First-principles data

Cs2HgPo2 in C2/m, #12, +1% [001] uniaxial strain by EV93 -> calculated direct band gap 1.500 eV